Simulation summary

Q: What does r²SCAN give for orthorhombic Nb₄V₂Si₅ (110) [No. 72]?
A: The surface energy is 2.0 J/m².

Q: What does r²SCAN give for rhombohedral Mg₅Ta₃N₈ (011̄2) [No. 166]?
A: The surface energy is 1.3 J/m².